formula  symmetry  theory  result
Hf2Zr2CN3  P4mm, no. 99  PET-OMat-S (machine-learned potential)  elastic constant C44 128.1 GPa; Poisson's ratio (Hill average) 0.233; longitudinal speed of sound in a polycrystal 6.562 km/s; transverse speed of sound in a polycrystal 3.871 km/s; elastic Debye temperature 555.6 K
Mg3PBr3  Pm-3m, no. 221  HSE06  elastic constant C44 33.12 GPa; Poisson's ratio (Hill average) 0.228; longitudinal speed of sound in a polycrystal 5.169 km/s; transverse speed of sound in a polycrystal 3.070 km/s; elastic Debye temperature 357.4 K
SrHgAsI  R-3m, no. 166  optB88-vdW  elastic constant C44 6.64 GPa; Poisson's ratio (Hill average) 0.303
Hf4RhAu  P4/mmm, no. 123  PET-MAD-S 1.6 (machine-learned potential)  elastic constant C44 77.66 GPa; Poisson's ratio (Hill average) 0.334; longitudinal speed of sound in a polycrystal 3.664 km/s; transverse speed of sound in a polycrystal 1.831 km/s; elastic Debye temperature 227.1 K
GeMo2SiSb2  P-4m2, no. 115  PET-OMat-S (machine-learned potential)  elastic constant C44 94.96 GPa; Poisson's ratio (Hill average) 0.311
LaYAgZn  F-43m, no. 216  HSE06  elastic constant C44 30.88 GPa; Poisson's ratio (Hill average) 0.292; longitudinal speed of sound in a polycrystal 3.779 km/s; transverse speed of sound in a polycrystal 2.048 km/s; elastic Debye temperature 230.1 K
Zr6Ga2Al  P-62m  PET-OMAD-S (machine-learned potential)  elastic constant C44 47.36 GPa; Poisson's ratio (Hill average) 0.349; longitudinal speed of sound in a polycrystal 4.673 km/s; transverse speed of sound in a polycrystal 2.250 km/s; elastic Debye temperature 276.1 K
LuAgSSe  R-3m, no. 166  MACE-MPA-0 (machine-learned potential)  elastic constant C44 24.67 GPa; Poisson's ratio (Hill average) 0.410; longitudinal speed of sound in a polycrystal 3.312 km/s; transverse speed of sound in a polycrystal 1.296 km/s; elastic Debye temperature 154.2 K
Sr2Au  Fm-3m, no. 225  r2SCAN  elastic constant C44 0.89 GPa; Poisson's ratio (Hill average) 0.410
V5W4  P-3m1  PET-MAD-S 1.6 (machine-learned potential)  elastic constant C44 72.68 GPa; Poisson's ratio (Hill average) 0.350; longitudinal speed of sound in a polycrystal 4.774 km/s; transverse speed of sound in a polycrystal 2.291 km/s; elastic Debye temperature 314.1 K
ZnGa2ZrN4  I-4, no. 82  SevenNet-0+D3(BJ) (machine-learned potential)  elastic constant C44 85.22 GPa; Poisson's ratio (Hill average) 0.338; longitudinal speed of sound in a polycrystal 6.400 km/s; transverse speed of sound in a polycrystal 3.167 km/s; elastic Debye temperature 453.9 K
MgRu2Al3  P4/mmm, no. 123  PET-OMAD-S (machine-learned potential)  elastic constant C44 102.2 GPa; Poisson's ratio (Hill average) 0.232; longitudinal speed of sound in a polycrystal 6.459 km/s; transverse speed of sound in a polycrystal 3.813 km/s; elastic Debye temperature 514.5 K
FrCsAgScCl6  F-43m, no. 216  PBEsol  elastic constant C44 12.00 GPa; Poisson's ratio (Hill average) 0.341; longitudinal speed of sound in a polycrystal 3.310 km/s; transverse speed of sound in a polycrystal 1.626 km/s; elastic Debye temperature 179.7 K
Fr3TeS  P-6, no. 174  PET-MAD-S 1.6 (machine-learned potential)  elastic constant C44 9.19 GPa; highest zone-centre vibration of the computed cell 422.2 cm⁻¹; Poisson's ratio (Hill average) 0.324; longitudinal speed of sound in a polycrystal 1.873 km/s; transverse speed of sound in a polycrystal 0.957 km/s; elastic Debye temperature 88.72 K
K4Na2PSb  P-6m2  PET-OMat-S (machine-learned potential)  elastic constant C44 8.18 GPa; Poisson's ratio (Hill average) 0.252; longitudinal speed of sound in a polycrystal 3.529 km/s; transverse speed of sound in a polycrystal 2.032 km/s; elastic Debye temperature 205.3 K
InGa3PBi3  P3m1, no. 156  PBEsol  elastic constant C44 17.27 GPa; Poisson's ratio (Hill average) 0.310; longitudinal speed of sound in a polycrystal 3.204 km/s; transverse speed of sound in a polycrystal 1.682 km/s; elastic Debye temperature 180.2 K